RuCoSi4 (R-3m, rhombohedral), P = 5 GPa by r2SCAN → computed band gap 0.0 eV
ZrHf2SeS5 (Cm) by r²SCAN+rVV10 → formation energy -1.8 eV per atom
KFeSe2 (C2/c, monoclinic), +1.5% biaxial strain parallel to (001) by AM05 → computed band gap 0.5 eV
CrRh2Ni9 (P4/mmm) by PBEsol+DMFT → largest lasting moment of a d shell in the paramagnet 2.131 μB, largest instantaneous moment of a d shell 2.860 μB, mass enhancement of the quasiparticles 2.176